Calculated properties

Si (space group #227), ordered alloy with As substituting for 1 of 8 Si atoms, neutral Si$_7$As supercell, space group P-43m, (111)[11-2] shear, all other stress components relaxed by HSE06 on r²SCAN geometries (remark: on a coarse k-mesh that may miss the band edges) → band gap (from the highest filled to the lowest empty level, so zero if the guest adds carriers, at r2SCAN's highest stress) 0.00 eV